Simulation summary

At the DD-RSH-CAM level, Li on Ca's site in CaAgSbTe3 in P21/m shows an acceptor ionization energy (0/-1) of 0.00 eV and a (0/-1) CTL below the CBM of 1.23 eV.

At the r²SCAN with HSE06 band edges level, the point defect F_Se in CaGa2Se4 in Fddd (Wyckoff position 32h (0.0, 0.09, 0.25)) shows a (+1/-1) CTL above the VBM of 1.87 eV and a (+1/-1) CTL below the CBM of 1.16 eV.